Crystal; Space group; System; Method; Remark; Average carrier speed at the Fermi level [×10⁵ m/s]
orthorhombic C2 Lu1 Ni1; Amm2; relaxed using the r2SCAN functional, a the shortest axis and c the longest; r2SCAN+SOC; the lattice has imaginary phonons at 295 K in one or more functionals; 4.94
cubic Al12 Re1; Im-3; r2SCAN-relaxed structure; DFT-HSE06; -; 8.65
cubic Rh1 Sr2; Fm-3m; r2SCAN-relaxed structure; DFT-PBEsol; the lattice has imaginary phonons at 295 K in one or more functionals; 3.68
CaCuIn2; Cmcm; r2SCAN structure, axes a < c < b; DFT-HSE06; -; 9.43
orthorhombic Ge1 Pt1 Y1; Pnma; r²SCAN geometry, b < a < c setting; DFT-PBEsol; -; 5.49
LiCo6Ge6; P6/mmm; r2SCAN structure; DFT-HSE06; -; 7.13
Ca4Rh3H12; Im-3m; r2SCAN structure; DFT-PBEsol; -; 8.18
cubic yttrium dodecaboride (YB12); Fm-3m; r2SCAN-relaxed structure; DFT-HSE06; -; 12.1